Calculated properties

According to DFT-r2SCAN, CrRh5 in #123 has a density of states N(E) averaged over approximately EF ± 0.2 eV of 1.088 states/eV per atom.